1. MgO (Fm-3m), Sc on Mg's site next to interstitial H, charge 0: r2SCAN (remark: such values missed their lab check, which had only other elements; the frozen core may make Mg's shifts 10 to 20% too large) Mg 2p core-electron binding energy shift ΔCEBE referenced to defect-free bulk (initial-state model, mean of 3 atoms at a distance of 2.3 Å from the defect centre) 0.28 eV, Mg 2p core-electron binding energy shift ΔCEBE referenced to defect-free bulk (initial-state model, mean of 4 atoms at a distance of 3.2 Å from the defect centre) -0.11 eV, ΔEB(Mg 2p) w.r.t. perfect bulk (initial-state approx., 1 atom, 4.3 Å from defect center) -0.18 eV